Computed values

- NiAl (nickel monoaluminide) (space group Pm-3m), (210) face, outer planes as cut: Ni/Al/Ni/Al at depths of 0.0/0.6/1.3/1.9 Å: optB88-vdW//rev-vdW-DF2 (remark: not checked against measurements) surface formation energy (at mid-range chemical potentials) 2.19 J/m2